Simulation summary

the CdSe/InAs heterojunction, strained to InAs (110) was studied in HSE06+SOC (remark: this method failed a lab check: barrier for electrons), where its electron barrier from the first layer into the second equals -0.281 eV.

Within r2SCAN+rVV10 with HSE06 band edges, an YSi2 (10-10) [P6/mmm]/Ba2MgWO6 (100) [Fm-3m] stack (remark: this method failed a lab check: a barrier's change between two metals on one substrate) is found to have an electron barrier of 0.795 eV and a hole barrier of 3.49 eV.

an Al (111) [Fm-3m]/MoSe2 (0001) [P6_3/mmc] junction was studied in r2SCAN+rVV10 (remark: this method failed a lab check: work of separation), where its work of separation equals 0.441 J/m².

Within r2SCAN+rVV10, a Nb (111) [Im-3m]/Lu (0001) [P6_3/mmc] junction is found to have a work of separation of 3.20 J/m², a shortest distance across of 2.73 Å and a contact potential of 0.304 eV.

Within r2SCAN+rVV10, an YScO3 (100) [Pnma]/GdTaO4 (001) [P2/c] junction is found to have a work of separation of 1.72 J/m², a shortest distance across of 2.17 Å and an interface dipole of -0.550 eV.

an Au (111) [Fm-3m]/BaPdS2 (010) [Cmcm] junction, fit 3 was studied in r2SCAN+rVV10 (remark: this method failed a lab check: work of separation), where its work of separation equals 0.794 J/m².

Within r2SCAN+rVV10 with HSE06 band edges, Ba3SiO5 (001) [I4/mcm] on top of Y3TaO7 (010) [C222_1], fit 2 is found to have a valence offset (film less substrate) of 1.09 eV and a conduction offset (film less substrate) of 0.959 eV.

Within r2SCAN+rVV10 with HSE06 band edges, TbPO4 (100) [I4_1/amd] on top of Si (111) [Fd-3m] (remark: 4f levels left out) is found to have a valence offset (film less substrate) of -4.02 eV and a conduction offset (film less substrate) of 2.77 eV.

a Hf (10-10) [P6_3/mmc]/Y2GeO5 (20-1) [C2/c] junction was studied in r2SCAN+rVV10 (remark: this method failed a lab check: work of separation), where its work of separation equals 2.39 J/m².

Within r2SCAN+rVV10, an Ag (100) [Fm-3m]/YSF (10-10) [P6_3/mmc] junction (remark: this method failed a lab check: work of separation) is found to have a work of separation of 0.481 J/m².

Within HSE06+SOC, the GaAsSb (Sb content 37.5%)/Hg0.3125Cd0.1875Mg0.5S0.3125Se0.6875 heterojunction, strained to Hg0.1875Cd0.8125S (110) (remark: this method failed a lab check: barrier for electrons) is found to have an electron barrier from the first layer into the second of -0.222 eV.

a HoHg (110) [Pm-3m]/SrNb2O6 (101) [P2_1/c] junction was studied in r2SCAN+rVV10, where its shortest distance across equals 2.10 Å and its interface dipole equals -0.394 eV.

Within r2SCAN+rVV10, a DyH2 (110) [Fm-3m]/InGaSb2 (112) [P-4m2] [zincblende (110)] junction (remark: this method failed a lab check: work of separation) is found to have a work of separation of 1.05 J/m².

Within r2SCAN+rVV10, a TiSi2 (001) [Fddd]/Ti3Al (0001) [P6_3/mmc] junction, fit 3 is found to have a work of separation of 4.48 J/m², a shortest distance across of 2.58 Å and a contact potential of -0.606 eV.

Within r2SCAN+rVV10, an Al (111) [Fm-3m]/Bi2Ti4O11 (201) [C2/c] junction (remark: this method failed a lab check: work of separation) is found to have a work of separation of 1.21 J/m².

a PbTiO3 (100) [P4mm]/GaSb (110) [F-43m] junction was studied in r2SCAN+rVV10, where its work of separation equals 0.634 J/m², its shortest distance across equals 1.95 Å and its interface dipole equals -0.551 eV.